At the a collision-limit estimate on CCSD(T)//PBE0-D3(BJ) level, the gas-phase reaction NbF4(NEtMe) → NbF4 + NEtMe (remark: not checked against measurements) shows a log10 of an upper bound on the high-pressure rate constant in s⁻¹ (200 °C) of -14.7, a log10 of an upper bound on the high-pressure rate constant in s⁻¹ (300 °C) of -8.7 and a log10 of an upper bound on the high-pressure rate constant in s⁻¹ (400 °C) of -4.5.

At the r²SCAN+rVV10 level, (cyclopentadienyl)tris(dimethylamido)hafnium adsorbed on a full inhibitor layer of aniline (bound by aniline → C6H6N* + ½ H2; 2.0 per nm²) on clean W(110) (supercell area of 1.48 nm²) (remark: not checked against measurements; its electronic state is in doubt) shows a molecular adsorption energy (negative if bound) of -1.12 eV.

At the HSE06 ΔSCF level, a Si atom (bonded to 1 O at 1.63 Å, 1 N at 1.76 Å and 2 C at 1.86 to 1.89 Å; 1.9 Å from the defect's centre; 0.7 Å into the 4H-SiC from the interface) at a C dangling bond (backed by three Si) (charge 0; spin moment 1 μB; 0.8 Å into the 4H-SiC from the interface) in a stack of (11-20) 4H-SiC with a nitrided SiO2 dielectric (remark: atoms' shifts narrowly missed their lab check; one small model of the interface; the mean of any spin-split line; the frozen core made Si's shifts 12% too large in test molecules) shows a core-level Si 2p binding-energy shift (relative to the mean line inside the 4H-SiC without the defect) of 1.01 eV.

According to LAK, ScRuSi [P-62m] (r2SCAN structure) has a ballistic conductance per area (across the (0001) plane) of 0.377 ×10¹⁵ S/m², a ballistic conductance per area (across the (10-10) plane) of 0.0730 ×10¹⁵ S/m², a ballistic conductance per area (across the (11-20) plane) of 0.0721 ×10¹⁵ S/m² and a ballistic conductance per area (across the (10-11) plane) of 0.328 ×10¹⁵ S/m².

According to ωB97X-D3(BJ), the entrance complex for the Al(C2H4)(C2H5)2 + H2O abstraction channel of the gas-phase Al(C2H5)3 + OH reaction (S = 1/2) has an entropy at 298 K and 1 bar relative to the separated reactants of -124.2 J/(mol K), a Al-O distance (additional bond between the two reactants) of 1.73 Å, a Al-O Mayer bond order (additional bond between the two reactants) of 1.16, a total Hirshfeld charge on the first reactant's atoms of 0.27 e and a net spin population on the first reactant's atoms of 0.97.

At the r²SCAN+rVV10 level, HF adsorbed on NH2/NH3-terminated GaN(0001), 3 NH2 and 1 NH3 per 4 top Ga atoms (adsorbed as the whole molecule, 0.95 per square nanometre) (remark: the slab has an unscreened polarization field; at best metastable, as a reacted form is lower in r2SCAN+rVV10) shows a shortest hydrogen bond (F-H···N, from the adsorbate's H to the acceptor) of 1.37 Å and a largest change in F-H bond length on adsorption of 0.142 Å.

At the r2SCAN meta-GGA level, an In atom (bonded to 5 O; 3.92 Å from the defect) at an O vacancy holding two H (charge +2; as one H on metal and a hydroxyl; the missing O was bonded to 2 In and 1 Ga; nearest metals Ga at 1.7 Å, In at 2.0 Å, In at 2.4 Å, Ga at 3.3 Å and Zn at 3.8 Å) in amorphous InGaZnO4 of low density (4.75 g/cm³) (remark: not checked against measurements; a learned potential made the glass; without the cell's charged background, about 0.2 eV higher per unit of positive charge; with the core hole its sign may differ) shows an initial-state In 1s binding-energy shift (relative to its element's mean in the defect-free film) of -0.01 eV and an initial-state In 1s binding-energy shift (relative to the same atom without the defect) of -0.01 eV.

According to r²SCAN+rVV10, initially bare wurtzite ZnO(10-10) with 6.0 O/nm² each replaced by 2 F (cell area 1.34 nm²) has a mean Bader charge (added F bonded to 2 Zn) of -0.75 e and a mean F-Zn bond length (added F bonded to 2 Zn) of 1.913 Å.

According to HSE06 hybrid DFT, wurtzite Ga0.75Sc0.25N with Lu on 2.08% of the cation sites (stress-free, one quasi-random Ga35Sc12LuN48 cell) (remark: not checked against measurements) has a lattice constant a of 3.284 Å and a lattice constant c of 5.209 Å.

According to ωB97X-D3(BJ), gaseous AlH(SMe)⁺ (singlet, cation of: hydrido(methanethiolato)aluminium) has a Al-H distance (center to ligand) of 1.548 Å, a Al-S distance of 2.087 Å and a H-Al-S angle of 178 degrees.

At the HISS level, interstitial C in alpha-quartz SiO2 [P3221] (net spin 0 μB at charge +2 and 1 μB at charge +1) (remark: the same atoms are lower as another defect; one charge is never the lowest (negative U); one vibration describes it poorly; such values missed their lab check) shows a Huang Rhys factor (charge +2, from the geometry of charge +1) of 72, an effective phonon energy (charge +2, along the +2/+1 configuration coordinate) of 59 meV, a Huang Rhys factor (charge +1, from the geometry of charge +2) of 45 and an effective phonon energy (charge +1, along the +2/+1 configuration coordinate) of 49 meV.

At the ωB97X-D3(BJ) level, the pre-reaction complex of the gas-phase ligand exchange AlF3 + SiH2Cl2 → AlClF2 + SiH2ClF (2S+1 = 1) shows a Al-F distance (bond that the reaction breaks) of 1.67 Å, a Al-F Mayer bond order (bond that the reaction breaks) of 0.97, a Si-Cl distance (bond that the reaction breaks) of 2.13 Å, a Si-Cl Mayer bond order (bond that the reaction breaks) of 0.90, a Al-Cl distance (bond that the reaction forms) of 2.38 Å and a Al-Cl Mayer bond order (bond that the reaction forms) of 0.48.

At the r²SCAN+rVV10//rev-vdW-DF2 level, the reaction CuI* → Cu* + I* on Cu(111) (remark: this method puts whole depositions too far uphill) shows a reaction energy (each species adsorbed separately) of 0.05 eV.

At the PBEsol (partly with r²SCAN force constants) + T-matrix and Boltzmann transport level, a zinc dopant on a carbon site (ZnC) in 4H-silicon carbide (polytype 4H, site C_h, q = -1, unpaired electrons: 1, N_def = 1E20 cm^-3, carrier scattering excluded, direction-averaged) (remark: the same calculation in r2SCAN missed its lab check on dopants that give free carriers; the defect's scattering is probably a little low; leaves out scattering by the defect's spin or reorientation; rough, as its electronic state depends on the k-points; sensitive to a small gap between the defect's levels) shows a lattice thermal conductivity at 300 K (free paths limited by boundaries to 20 nm) of 20.7 W/(m K), a lattice thermal conductivity at 300 K (free paths limited by boundaries to 100 nm) of 37.2 W/(m K) and a lattice thermal conductivity at 300 K (free paths limited by boundaries to 1000 nm) of 54.6 W/(m K).

According to harmonic transition-state theory on RPBE//rev-vdW-DF2, the Langmuir–Hinshelwood reaction of Ta(NH)Br4* with H* yielding Ta(NH)Br3* and HBr* on N-terminated epsilon-TaN(10-11) (remark: only an estimate, as no saddle converged) has a log10 of the forward rate constant in s⁻¹ (200 °C, per site at unit coverages) of -4.3, a log10 of the forward rate constant in s⁻¹ (300 °C, per site at unit coverages) of -1.3, a log10 of the forward rate constant in s⁻¹ (400 °C, per site at unit coverages) of 0.7 and a log10 of the backward rate constant in s⁻¹ (300 °C, per site at unit coverages) of 12.1.

At the DFT-LDA level, magnesium-doped ZnO, hexagonal BN-like polymorph with planarity enforced, 16.7% cation-site doping (film constrained in plane to the (0001) net of the wurtzite phase, equibiaxial strain +2%, alloy modeled by one Zn40Mg8O48 SQS) (remark: not checked against measurements) shows an energy relative to the wurtzite film of 137.5 meV per formula unit.

At the CCSD(T)//PBE0-D3(BJ) level, the gas-phase reaction BCl2(OtBu) → BCl2 + OtBu (remark: not checked against measurements) shows a bond dissociation enthalpy at 298 K of 567.9 kJ/mol.

At the ωB97X-D3(BJ) level, gaseous SiH(CH3)3 shows a dipole moment of 0.64 D.

According to rev-vdW-DF2, adsorbed NH2 on the Co/Si-terminated (100) surface of CoSi (A = 1.17 nm²) has a work function (0.9 per nm²) of 4.36 eV, a mean Bader charge per adsorbate (0.9 per nm²) of -0.65 e, a work function (3.4 per nm²) of 3.37 eV, a mean Bader charge per adsorbate (3.4 per nm²) of -0.68 e, a work function (5.1 per nm²) of 2.93 eV and a mean Bader charge per adsorbate (5.1 per nm²) of -0.69 e.

According to a collision-limit estimate on CCSD(T)//PBE0-D3(BJ), the gas-phase reaction Rh(allyl)(cod) → Rh(allyl) + cod (cod: 1,5-cyclooctadiene) (remark: not checked against measurements) has a log10 of an upper bound on the high-pressure rate constant in s⁻¹ (200 °C) of -13.1, a log10 of an upper bound on the high-pressure rate constant in s⁻¹ (300 °C) of -7.4 and a log10 of an upper bound on the high-pressure rate constant in s⁻¹ (400 °C) of -3.4.

At the HSE06 on r²SCAN geometries level, an O atom (bonded to 1 Ga and 3 Zn; 2.61 Å from the defect) at an O vacancy (charge 0; the missing O was bonded to 1 Ga and 3 Zn; nearest metals Zn at 1.3 Å, Zn at 1.6 Å, Zn at 1.8 Å, Ga at 2.3 Å and Zn at 3.3 Å) in a-GaZnO (Ga:Zn = 1:5) (remark: such values missed their lab check; a learned potential made the glass) shows a quadrupole coupling C_Q of ¹⁷O of -3.35 MHz.

At the ωB97M-V/SMD//B3LYP-D4 with 12 explicit outer waters and a learned potential's vibrations level, the aqueous conversion of [Ag(C3H4N2)(H2O)2]⁺ (T-shaped, singlet, ligand bound by 1 ring N, protonated at ring N) to [Ag(C3H4N2)(H2O)]⁺ (linear, singlet, ligand bound by 1 ring N, protonated at ring N) (balanced by liquid water; ligand, in any protonation state: imidazole) (remark: not checked against measurements; unsure by about 10 kJ/mol) shows a standard Gibbs energy change at 25 °C of 17.0 kJ/mol.

According to r2SCAN meta-GGA, interstitial Ru in amorphous Hf2Si2O5N2 (net charge -1, Fermi energy at midgap, cell average over ground-state sites) (remark: not checked against measurements; a learned potential made the glass) has a solution energy (against bulk Ru) of 3.37 eV and a solution energy (against a free Ru atom) of -2.90 eV.

According to optB88-vdW//rev-vdW-DF2, the dissociation of adsorbed HCO into adsorbed CH and O on the Ni/Si-terminated NiSi(111) surface (remark: not checked against measurements) has a reaction energy (each species adsorbed separately) of -0.99 eV.